Simulation summary

Formula, Space group, System, Theory, Remark, E_vac − E_F [eV]
LaO2, P-1, "(100) surface plane, 8.8 Å thick", hybrid DFT (HSE06), -, 5.42
Sc3Ga2N5, -, "film, in (001) orientation,, ~8 Å thick ({110} of the parent cubic lattice), outermost N replaced by P", hybrid DFT (HSE06), doubtful: this k-mesh is coarse for a metal, 4.42
Ni2AuSn2Sb2, R-3m, "(10-11) surface, 11.0 Å film", DFT-PBEsol, -, 4.34
CaCuAl, -, "(100) film, about 14 Å thick (on the ordered crystal's own axes), with Pt for the outermost Cu", hybrid DFT (HSE06), -, 4.04
Mg2Zn2Al, -, "film, in (100) orientation,, ≈13-Å-thick layer with the outermost Mg substituted by Pb, indices in the ordered crystal's lattice basis", DFT-PBEsol, -, 4.04
ZrPd5Zn4, P4/mmm, "(110) surface, 8.5 Å film", HSEsol, -, 4.42
Sr3Ga4, Immm, "(100) surface, 10.7 Å film", WC, -, 2.45
V4N3, I4/mmm, "(100) surface plane, 10.1 Å thick", hybrid DFT (HSE06), -, 3.28
V4AuAlC2, P-6m2, "(11-20) surface plane, 7.2 Å thick", hybrid DFT (HSE06), -, 3.93
Mg3HfPd4, P4/mmm, "(110) surface plane, 11.5 Å thick", WC, -, 3.85
CrFe5Ni6, C2/m, "(100) surface plane, 18.2 Å thick", BEEF-vdW, doubtful, 5.15
La2NiGa6, Fm-3m, "(110) surface plane, 6.2 Å thick", DFT (r2SCAN), -, 3.84
Ru2Co5, R-3m, "(0001) surface plane, 14.2 Å thick", DFT-PBEsol, -, 5.33
CaFeCoC2, I-4m2, "(100) surface plane, 5.1 Å thick", DFT (r2SCAN), -, 4.15
TaRuAu, I4mm, "(110) surface plane, 4.7 Å thick", hybrid DFT (HSE06), doubtful, 4.81
SrPt2CuSi2, P-3m1, "(10-10) surface, 10.8 Å film", r2SCAN+SOC, -, 4.52